First-principles data

Within r²SCAN, Ta₃GaSi (tantalum gallium silicide) [Cmmm] is found to have an unscreened Drude plasma energy of 3.22 eV, a minimum unscreened plasma energy over polarizations of 3.03 eV, an energy of the lowest-lying plasmon of 20.54 eV, an absorptance averaged over the solar spectrum in the opaque limit of 44 %, a luminous transmittance of a 10 nm thick film of 23 % and a hyperbolic bandwidth of 0.00 eV. TaVCrRu [P4mm] was studied in r²SCAN, where its unscreened Drude plasma energy equals 3.86 eV, its minimum unscreened plasma energy over polarizations equals 3.58 eV, its energy of the lowest-lying plasmon equals 11.33 eV, its absorptance averaged over the solar spectrum in the opaque limit equals 38 %, its luminous transmittance of a 10 nm thick film equals 14 % and its hyperbolic bandwidth equals 0.00 eV.